We ran r2SCAN+U on Y2Mn3O6 [C2/m] and found that its calculated smallest direct gap is 2.88 eV.